DFT results

zinc-blende gallium arsenide in F-43m, Mg<sub>i</sub> defect, defect charge of +2; HSE06; separation between the magnesium atom and each of its 4 nearest arsenic atoms: 2.54 Å; stretching force constant between magnesium and each of its 4 nearest arsenic atoms: 4.5 eV/Å²; separation between the magnesium atom and each of its 6 nearest gallium atoms: 2.94 Å; stretching force constant between magnesium and each of its 6 nearest gallium atoms: 1.8 eV/Å²